Computed values

We ran PET-OMat-S (machine-learned potential) on monoclinic Ga$_{2}$Ni$_{3}$Sn$_{2}$ in #12 and found that its lowest optical phonon at the zone centre (negative if imaginary) is 67.15 cm⁻¹.
When orthorhombic Co$_{3}$Mn in #47 is calculated with PBE, the lowest optical phonon at the zone centre (negative if imaginary) is 158.0 cm⁻¹.
We ran SevenNet-0 (machine-learned potential) on PdCrSb2 in P-3m1 and found that its lowest optical phonon at the zone centre (negative if imaginary) is 101.5 cm⁻¹.
When monoclinic Al$_{4}$As$_{3}$P in #8 is calculated with PBE, the lowest optical phonon at the zone centre (negative if imaginary) is 77.23 cm⁻¹.